DFT results

Calculations on Sn2Ge5C [Cmm2, No. 35] (under biaxial strain of +0.8% in the (100) plane) with AM05+SOC yield a DOS within ~0.2 eV of E_F of 0.139 states/eV per atom. Calculations on LaPdMnGe2 [I-4m2, No. 119] with r2SCAN+rVV10 yield a DOS within ~0.2 eV of E_F of 0.311 states/eV per atom, a DOS spin polarization near E_F of 12.64 % and a largest atomic spin magnetic moment of 3.958 μB. With DFT-r2SCAN, we obtain for CdCoOS [P4/nmm, No. 129] a DOS within ~0.2 eV of E_F of 0.266 states/eV per atom, a DOS spin polarization near E_F of -2.18 % and a largest atomic spin magnetic moment of 2.267 μB. Calculations on Ti2SSeTe2 [P3m1, No. 156] with r2SCAN+D3(BJ) yield a DOS within ~0.2 eV of E_F of 0.600 states/eV per atom.